First-principles data

α-quartz O₂Si, potassium–gallium defect pair (Kᵢ–Ga_{Si}), in its lowest form at each charge by HSE06 (remark: the supercell may bias an open shell's anisotropy; depends on the cell's size; not checked against measurements) → minimum eigenvalue of the elastic dipole tensor P(q = +1), electron chemical potential at the VBM (positive for a defect that expands the host) -0.6 eV, second-largest principal value of the elastic dipole tensor Pij at q = +1 with the Fermi level at the valence band edge (positive sign for expansion) 8.8 eV, P_max(q = +1, EF = E_VBM), largest eigenvalue of the elastic dipole tensor (positive = expansion) 15.4 eV
the gas-phase dissociative ionization e⁻ + MgCp(OtBu) → Mg(OtBu) + Cp⁺ + 2 e⁻ by PBE0-D3(BJ)//ωB97X-D3(BJ) (remark: not checked against measurements) → thermochemical threshold Eth(0 K) 11.64 eV
clean Ge(100)-p(2×2) with buckled dimers, S atom (bonded to 2 C) of intact adsorbed thiophene, coverage 0.78 per nm² by r2SCAN+rVV10 → minimum bond distance r_min(S–C) 1.81 Å, d_max(S–C) 1.82 Å, vertical distance above the highest heavy atom of the adsorbate-free surface 1.9 Å
clean AlN(10-10) slab, Cl atom (bonded to Si, and to Al of the surface; one of 2 alike) of intact adsorbed Si2Cl6, coverage 1.08 per nm² by r2SCAN ΔSCF on r2SCAN+rVV10 geometries (remark: not checked against measurements; at best metastable, as a reacted form is lower) → ΔBE(Cl 2p3/2) vs. Cl bonded to Si in Si₂Cl₆(g) -0.19 eV, initial-state component of the Cl 2p3/2 binding energy shift with respect to Cl bound to Si in gaseous Si₂Cl₆ 1.21 eV, electronic relaxation part of the chlorine 2p3/2 XPS shift, referenced to Cl attached to Si in Si₂Cl₆ vapour -1.40 eV
aqueous conversion of [Sn(C3H4N2)2(H2O)2]²⁺ (distorted seesaw, singlet, ligand bound by 2 ring N, protonated at ring N ×2) to [Sn(C3H4N2)2(H2O)]²⁺ (trigonal pyramidal, singlet, ligand bound by 2 ring N, protonated at ring N ×2), balanced by liquid water; ligand, in any protonation state: imidazole by PBE0-D3(BJ)/SMD//B3LYP-D4 with no outer waters (remark: not checked against measurements) → standard free energy change ΔG° at 25 °C 4.3 kJ/mol
SiHCl₃* → SiCl₃* + H* on Si-terminated Mo₃Si(110) with 8.9 Si/nm² preadsorbed, 1.35 nm² cell by harmonic transition-state theory on RPBE//rev-vdW-DF2 (remark: may be too fast, as any rise to the separated fragments isn't counted; the reactant is unbound in this method, so this means little) → lg(k_fwd/s⁻¹) at 200 °C 2.9, lg(k_fwd/s⁻¹) at 300 °C 4.5, lg(k_fwd/s⁻¹) at 400 °C 5.6
β-Si3N4 [P63/m], C on Si's site next to C on Si's site, net spin 0 μB at charge -2 and 1 μB at charge -3, in a metastable form at charge -2 by r2SCAN (remark: it has rearranged away from the named sites; one charge is never the lowest (negative U); the carrier changes its orbital on the way; one vibration describes it poorly; such barriers missed their lab check, and real ones can be far lower) → Marcus activation energy for electron capture by the defect in charge state -2 0.06 eV
Ti [P6₃/mmc, no. 194], substitutional Sc on the Ti site at the maximum of the generalized stacking fault energy (GSFE) curve for 1/3[-12-10] slip on the (10-10) plane by r2SCAN (remark: not checked against measurements; this method probably overstates the magnetism) → E_seg at the site nearest the fault plane, negative for binding -0.229 eV
zinc-blende InP [F-43m, no. 216], silicon–phosphorus defect pair (Si_{In}–P_{In}), charge +2, spin 1/2, about Cs symmetry, nucleus: P with 1 Si at 2.29 Å and 3 In at 2.62 Å, 3.78 Å from the atom with the most spin by r2SCAN on HSE06 geometries → net spin within the atom's Voronoi cell 0.034 electrons
indium gallium oxide (amorphous, 1 In per 2 Ga), O atom (neighbours Ga at 1.84 Å (which has 4 O), Ga at 1.84 Å (4 O), In at 2.14 Å (7 O)), defect-free, quenched sample 3, 1 eV broadening, energy scale calibrated to ZnO's measured peak by r2SCAN with a full core hole (remark: such values missed their lab check; a learned potential made the glass) → O K-edge onset energy (σ = 0.25 Mb) 532.78 eV, absorption-weighted mean photon energy ⟨E⟩ at the O K edge from 528 to 548 eV 538.83 eV, energy of the 1st of 3 peaks in the oxygen K-edge X-ray absorption spectrum 534.2 eV, photon energy of O K-edge absorption peak 2 of 3 538.3 eV, O K-edge photoabsorption peak location (no. 3 of 3) 544.4 eV
indium gallium oxide (amorphous, 1 In per 5 Ga), O atom (bonded to 2 In and 1 Ga; 2.92 Å from the defect) at an O vacancy (charge 0; the missing O was bonded to 2 In and 2 Ga; nearest metals Ga at 1.0 Å, Ga at 2.2 Å, In at 2.2 Å, In at 2.8 Å and Ga at 3.2 Å) by HSE06 on r2SCAN geometries (remark: such values missed their lab check; a learned potential made the glass) → ¹⁷O quadrupole coupling C_Q (eQV_zz/h) 4.22 MHz
zircon-type HfO₄Si, silicon–nitrogen defect pair (Si_{Hf}–N_{O}), in its lowest form at each charge by DD-r2SCAN (remark: not checked against measurements) → relaxation volume (charge state -1, electron reservoir at the VBM) -4.8 Å³, relaxation volume (charge state -1, electron reservoir at the CBM) -8.7 Å³, dΔE_f/dε for (001) in-plane biaxial strain (positive in tension), q = -1, εF = 0 at the VBM 269 meV/%, dE_f/dε for uniaxial stress ∥ [100] (ε > 0 in tension, q = -1, EF = E_VBM, min. over orientations) 73 meV/%, max. dE_f/dε over orientations (uniaxial stress ∥ [100], tensile ε > 0, q = -1, EF = E_VBM) 182 meV/%
bare Mo(110) surface, N atom (in C10H24N3W; bonded to 2 C and W) of reacted W(NtBu)2(NMe2)2 (split into C10H24N3W (on Mo) and C2H6N (on Mo)), coverage 0.65 per nm² by r2SCAN ΔSCF on r2SCAN+rVV10 geometries (remark: its lab check passed, but had no case like this; other products may be lower) → N 1s core-level binding energy (CLBE, Fermi-level reference, aligned to one measured peak) 398.48 eV
rocksalt-structured MgO/ZnO superlattice with (001) interfaces, 1 and 1 cation planes in turn, stress-free, space group P4/mmm by PBEsol (remark: not checked against measurements) → calculated E_gap 1.6 eV
a parallel bilayer of CdI2-type ZnCl2 on PtS2 sliding from AbC AbC to AbC BcA stacking, sites lettered from the bottom, anions in capitals, strained to a common lattice by rev-vdW-DF2 (remark: not checked against measurements; this method probably binds layers somewhat too strongly) → interlayer binding energy for AbC AbC stacking 15.17 meV/Å², barrier for layer sliding away from the AbC AbC registry 13.60 meV per unit cell, sliding energy barrier per unit area, starting from AbC AbC stacking 1.248 meV/Å², sliding barrier out of AbC BcA stacking 12.13 meV per unit cell
extra O atom at an interstitial site near the amorphous ZrO₂/amorphous Al₂O₃ interface, 4.9 Å into the amorphous Al2O3 from interface 1, bonded to 2 Al + 1 O at charge +2, bonded to 4 Al at charge -2, Fermi level at the VBM of amorphous ZrO2, against O2 molecules by HISS (remark: one site in one model; includes a wider rearrangement of the stack; not checked against measurements) → formation energy of the -2 charge state 5.99 eV
Si(100)-(2×1):H (one H per dimer atom), reaction Si-H* + Pt(acac)2 → Si-Pt(acac)* + Hacac (ligand exchange on a hydrogen-ended surface), 1.18 nm² cell by HSE06-D3(BJ)//r2SCAN+rVV10 (remark: its k-points omit Γ, so the gap may be too wide) → calculated thin-slab band gap including surface states before the reaction 2.12 eV, vacuum-aligned highest occupied eigenvalue of the initial slab -5.50 eV, lowest unoccupied orbital energy of the unreacted slab on the vacuum scale -3.38 eV, calculated gap between the highest occupied and lowest unoccupied levels of the reacted thin slab (surface states included, any gaseous product removed) 1.92 eV, position of the slab's highest filled level on the vacuum scale following the reaction and release of any volatile product -4.70 eV, vacuum-aligned lowest empty level of the slab after reaction and purge of any gaseous product -2.78 eV
amorphous HfO₂ surface with F at an areal density of 6.7 atoms/nm², Ru atom (bonded to 10 C, and to Hf of the surface) of intact adsorbed RuCp2, coverage 0.84 per nm² by PBEsol ΔSCF on r2SCAN+rVV10 geometries (remark: not checked against measurements; one small patch, and a learned potential made the glass; the surface is metastable, as it has a lower form; less sure for a transition metal in a compound) → core-level Ru 3d5/2 binding-energy shift (relative to Ru bonded to 10 C in gaseous RuCp2) 0.45 eV
NTa₂ [P-31m, no. 162], zinc dopant on a nitrogen site (Zn_{N}), the lowest of the inequivalent sites by r2SCAN (remark: not checked against measurements) → solution energy of Zn relative to bulk Zn and N₂ 6.74 eV
PtAl2 [Fm-3m], Rh migration by the vacancy mechanism, on Al's site, paired with a vacancy of Al by RPBE on r2SCAN geometries (remark: not checked against measurements; activation energies built on it missed their lab check) → migration barrier in all three dimensions 1.98 eV, maximum saddle-point energy of the dopant-moving jumps, with the lowest dopant–vacancy pair as zero 1.98 eV
the aqueous cleavage of the Si-H bond of SiH(GeH3)2-H (a cluster model of SiGe) by HF2⁻ with NH4⁺, 3 further explicit waters, etchant at 1 mol/L, its parts already together, associative path by ωB97M-V/C-PCM//B3LYP-D4 (remark: this method missed its lab check) → G_rel of the reactant complex (RC) at 25 °C, with the infinitely separated reactants set to zero 47.3 kJ/mol, Gibbs activation energy ΔG‡ of TS1 measured from the separate reactants (2 H transfers with formation of the Si-F bond, 25 °C) 81.1 kJ/mol, Gibbs free energy of the intermediate (adduct) relative to the separated reactants at 25 °C 64.9 kJ/mol, G_rel of the second TS (Si–H bond rupture with H transfer, 25 °C, zero at the isolated reactants) 90.6 kJ/mol, Gibbs free energy of the product complex relative to the separated reactants at 25 °C -42.9 kJ/mol
3C-CSi [F-43m, no. 216], copper dopant on a carbon site (Cu_{C}), charge +2, 1 unpaired electron, no free-carrier scattering, 1e20 defects/cm³ by r2SCAN + T-matrix and Boltzmann transport (remark: this method missed its lab check on dopants that give free carriers; the defect's scattering is probably a little low; leaves out scattering by the defect's spin or reorientation; may not be converged in the phonon mesh; rough, as its electronic state depends on the k-points) → κph at T = 200 K 173 W m-1 K-1, κph at T = 400 K 122 W m-1 K-1, κph at T = 600 K 94.9 W m-1 K-1
S-doped AlP (F-43m, 6.25% of P sites substituted, 1.5×10²¹ cm⁻³), periodic array of neutral dopants, at the undoped r2SCAN lattice, no spin-orbit coupling by r2SCAN (remark: not checked against measurements) → shift of the valence band maximum on doping, referenced to the host atomic cores -0.110 eV, retained spectral weight at the valence band maximum (VBM) 95 %, S character of the VBM 1.7 %, EC(doped) − EC(undoped) with the host cores aligned -0.063 eV, spectral weight retained by the conduction band edge 99 %, atom-projected weight of S at the conduction band edge EC 3.7 %
silicon oxycarbide (amorphous, 9 at% C, 0 at% H, model formula Si₄₂C₁₀O₆₄), reaction Si-O + CH3OH → Si-OCH3 + H-O of one molecule with one Si-O bond, at one 1.63 Å bond picked as typical, with the attacked Si bonded to 4 O, and the leaving O to 2 Si at an angle of 134° to the bond by r2SCAN on r2SCAN+rVV10 geometries (remark: not checked against measurements; the glass is a bond-switching model) → relative energy ΔE of the reactant complex (free gas + empty glass = 0) -0.28 eV
ordinary As-As bond with an additional chlorine atom close to the interface between an Al₂O₃ overlayer and As-terminated In₀.₅Ga₀.₅As(001), 1.2 Å into the In0.5Ga0.5As from interface 1, the upper As-terminated (001) face of In0.5Ga0.5As against Al2O3 by HISS (remark: one site in one model; the passivant doesn't stay bonded at the defect; includes a wider rearrangement of the stack; the same calculation in HSE06 missed its lab check) → defect transition level (0/-1) above EV of In₀.₅Ga₀.₅As 0.28 eV
alpha-quartz GeO₂ [P3₁21, no. 152], hydrogen–nitrogen defect pair (Hᵢ–N_{O}), charge +1, C1 symmetry by HSE06 at r2SCAN's lattice → H···A distance (A = nearest acceptor faced by the defect H, here O) 2.114 Å, d(N–H) at the defect 1.034 Å
clean GaAs(001)-c(4×4)β, strained by +3.0% in its plane, neutral P atom on As's site, 1.35 nm² cell by RPBE//r2SCAN+rVV10 (remark: r2SCAN+rVV10 missed its lab check) → ΔE_seg from layer 8 to the top layer (negative values favour segregation) 0.36 eV, segregation energy from the eighth atomic layer to the second atomic layer (a fourfold site next to two anions) (negative if favourable) 0.10 eV, segregation energy from the eighth atomic layer to the second atomic layer (a threefold site next to one anion) (negative if favourable) 0.22 eV, segregation energy from the eighth atomic layer to the fourth atomic layer (negative if favourable) -0.10 eV, 8th-to-6th-layer segregation energy (negative if favourable) 0.01 eV
TEGa adsorbed on the pristine Al(111) surface, coverage 0.91 per nm², intact by vdW-DF2 (remark: the same calculation in r2SCAN+rVV10 missed its lab check; at best metastable, as a reacted form is lower in r2SCAN+rVV10) → adsorption energy, negative when adsorption is favourable -0.60 eV
the product complex of the gas-phase abstraction WH2Cp2 + F → WHCp2 + HF, doublet by r2SCAN-D4//ωB97X-D3(BJ) (remark: not checked against measurements; strong spin-orbit coupling is left out) → relative enthalpy ΔH at 298 K (isolated reactants taken as zero) -297.7 kJ/mol
bare Rh(111) surface, W atom (in Cl2OW; bonded to O and 2 Cl, and to 2 Rh of the surface) of reacted WOCl4 (split into Cl2OW (on Rh) and 2 × Cl (on Rh)), coverage 1.01 per nm² by PBEsol ΔSCF on r2SCAN+rVV10 geometries (remark: its lab check passed, but had no case like this; its calibration, in a metal, may not carry over; other products may be lower; less sure for a transition metal in a compound) → W 4f7/2 core-level binding energy (CLBE, Fermi-level reference, aligned to one measured peak) 32.71 eV
ZnO, layered hexagonal, buckling suppressed by constraint, Cd dopant on 25% of cation sites, clamped to the wurtzite phase's (0001) plane at +3% biaxial strain, one quasi-random Zn36Cd12O48 cell by r2SCAN+rVV10 (remark: not checked against measurements) → a-axis lattice constant 3.419 Å, lattice parameter c 4.716 Å
gas-phase protolysis Ru(CH3)Cp(CO)2 + HCOOH → Ru(HCOO)(CH3)(CO)2 + CpH by ωB97M-V//ωB97X-D3(BJ) (ωB97X-V for some structures) (remark: this method missed its lab check on activation energies; part of the path wasn't followed, so the barrier may be higher) → enthalpy of activation at 298 K (singlet pathway, from separated reactants) 143.3 kJ/mol